DFT results

crystal & system & method & remark & result \\
\hline
the aqueous cleavage of the Si-O bond of Si(OH)3-OSi(OH)3 (a cluster model of SiO2) by HF2⁻ & 2 further explicit waters, etchant at 1 mol/L, associative path & LC-ωPBE-D3(BJ)/SMD//B3LYP-D4 & this method missed its lab check; the change with temperature is unreliable & per-bond log10 TST rate (rate in s⁻¹) for 1 M etchant at T = 80 °C 5.2 \\
aqueous-phase scission of the molybdenum–oxygen bond in MoO$_{2}$(OH)-OMoO$_{2}$OH (a molecular model for MoO$_{3}$) by the HF$_{2}$⁻ ion & extra explicit waters: 3, etchant: 1 M, path: new group binds to the metal first & PBE0-D3(BJ)/SMD//B3LYP-D4 & this method missed its lab check; the change with temperature is unreliable; rough, as its top isn't a saddle; the metal has fewer neighbors than in many solids, so may react far more easily than its film; the metal may hold too few waters; ωB97M-V's barriers on metals are below measured ones; forms with a further bridge, which can be much lower, were left out & per-bond log10 TST rate (rate in s⁻¹) for 1 M etchant at T = 80 °C 8.5 \\
the aqueous cleavage of the Sn-O bond of Sn(OH)3-OIn(OH)2(H2O) (a cluster model of an oxide of In, Ga, Zn or Sn, such as IGZO or ITO) by HCl & 3 further explicit waters, etchant at 1 mol/L, its parts already together, a path on which the metal first binds the new group & PBE0-D3(BJ)/SMD//B3LYP-D4 & this method missed its lab check; the change with temperature is unreliable; the metal has fewer neighbors than in many solids, so may react far more easily than its film; the metal may hold too few waters; ωB97M-V's barriers on metals are below measured ones; forms with a further bridge, which can be much lower, were left out & log₁₀(k$_{TST}$/s⁻¹) per bond (80 °C, [preassociated etchant] = 1 M) 4.3 \\
acidic Si–C hydrolysis (cluster: Si(OH)$_{2}$F-CH$_{3}$, model for: low-k SiCOH, etchant: aq. H$_{3}$O⁺) & 1 M etchant, 3 more waters treated explicitly, associative channel & ωB97M-V/C-PCM//B3LYP-D4 & this method missed its lab check; the change with temperature is unreliable; probably too high, as the hydronium must stay beside the bond & per-bond log10 TST rate (rate in s⁻¹) for 1 M etchant at T = 80 °C -18.1; per-bond log10 TST rate (rate in s⁻¹) for 1 M etchant at T = 160 °C -14.3 \\
aqueous cleavage of the Sn-O bond of Sn(OH)3-OGa(OH)2(H2O) (a cluster model of an oxide of In, Ga, Zn or Sn, such as IGZO or ITO) by OH⁻ & hydrolysis reaction, 3 additional explicit waters, etchant concentration 1 mol/L & r2SCAN-D4/SMD//B3LYP-D4 & this method missed its lab check; the change with temperature is unreliable; the metal has fewer neighbors than in many solids, so may react far more easily than its film; the metal may hold too few waters; ωB97M-V's barriers on metals are below measured ones; forms with a further bridge, which can be much lower, were left out & per-bond log10 TST rate (rate in s⁻¹) for 1 M etchant at T = 80 °C 5.9 \\
aqueous-phase scission of the yttrium–oxygen bond in YF$_{2}$(H$_{2}$O)-OY(OH)$_{2}$(H$_{2}$O) (a molecular model for Y$_{2}$O$_{3}$) by the HF$_{2}$⁻ ion & extra explicit waters: 3, etchant: 1 M, path: new group binds to the metal first & PBE0-D3(BJ)/SMD//B3LYP-D4 & this method missed its lab check; the change with temperature is unreliable; rough, as its top isn't a saddle; the metal has fewer neighbors than in many solids, so may react far more easily than its film; the metal may hold too few waters; ωB97M-V's barriers on metals are below measured ones; forms with a further bridge, which can be much lower, were left out & per-bond log10 TST rate (rate in s⁻¹) for 1 M etchant at T = 80 °C 8.2 \\
aqueous cleavage of the Si-H bond of Si(SiH3)3-H (a cluster model of silicon) by acid hydrolysis with H3O⁺ & with 3 extra water molecules treated explicitly, 1 mol L⁻¹ etchant, direct pathway involving no adduct & ωB97M-V/C-PCM//B3LYP-D4 & this method missed its lab check; the change with temperature is unreliable; probably too high, as the hydronium must stay beside the bond & per-bond log10 TST rate (rate in s⁻¹) for 1 M etchant at T = 80 °C -9.4; per-bond log10 TST rate (rate in s⁻¹) for 1 M etchant at T = 160 °C -6.8 \\
the aqueous oxidation of the Ge-Ge bond of GeHF2-GeH3 (a cluster model of germanium) by HO2⁻ & 3 further explicit waters, etchant at 1 mol/L, multistep oxidation & ωB97M-V/C-PCM//B3LYP-D4 & this method missed its lab check; the change with temperature is unreliable; probably too high, as this functional overestimates saddles with a long O-O bond; ωB97M-V's barriers for Ge and SiGe are far above those from measured etch rates & per-bond log10 TST rate (rate in s⁻¹) for 1 M etchant at T = 80 °C -2.0 \\
Si–Ge hydrolysis (cluster: SiH$_{2}$(GeH$_{3}$)-GeH$_{3}$, model for: SiGe, reagent and solvent: water) & model with 3 extra explicit waters, reacting associatively in pure water & ωB97M-V/C-PCM//B3LYP-D4 & this method missed its lab check; the change with temperature is unreliable; ωB97M-V's barriers for Ge and SiGe are far above those from measured etch rates & common logarithm of the transition-state theory (TST) rate per bond per second in pure water at 80 °C -7.7; common logarithm of the transition-state theory (TST) rate per bond per second in pure water at 160 °C -5.4 \\
Si-Si bond cleavage in Si(SiH$_{3}$)(OH)F-SiH$_{3}$ (a cluster model of silicon) by F⁻ in aqueous solution & 1 M etchant, 3 more waters treated explicitly, associative channel & PBE0-D3(BJ)/SMD//B3LYP-D4 & this method missed its lab check; the change with temperature is unreliable & per-bond log10 TST rate (rate in s⁻¹) for 1 M etchant at T = 80 °C 4.1 \\
oxidation of the Si-Si bond in the silicon cluster model SiH$_{2}$(OH)-SiH$_{2}$SiH$_{3}$ by H$_{2}$O$_{2}$ in aqueous solution & multistep oxidation in 1 M etchant with 3 extra explicit solvent waters & PBE0-D3(BJ)/SMD//B3LYP-D4 & this method missed its lab check; the change with temperature is unreliable & per-bond log10 TST rate (rate in s⁻¹) for 1 M etchant at T = 80 °C -2.4 \\
the aqueous cleavage of the Si-O bond of Si(OH)-O at a corner of the cube Si8O12, whose other corners bear H (a cluster model of SiO2) by F⁻ & 3 further explicit waters, etchant at 1 mol/L, associative path & ωB97M-V/C-PCM//B3LYP-D4 & this method missed its lab check; the change with temperature is unreliable; B3LYP-D4 and ωB97M-V disagree, so the saddle may be misplaced & per-bond log10 TST rate (rate in s⁻¹) for 1 M etchant at T = 80 °C -5.2 \\